Simulation summary

| compound | symmetry | system | theory | electronic DOS in a window of about ±0.4 eV centered on the Fermi energy [states/eV per atom] |
|---|---|---|---|---|
| B2 MgSc | - | - | DFT-LDA | 1.117 |
| nickel disilicide (NiSi2) | Fm-3m, cubic | - | DFT (PBE) | 0.285 |
| A15 Nb3Ir | - | neutral C interstitial (C(i)), cell size N_atoms = 32 | DFT (r2SCAN) | 0.715 |
| TaNb2N3 | P-6m2 | - | LAK | 0.066 |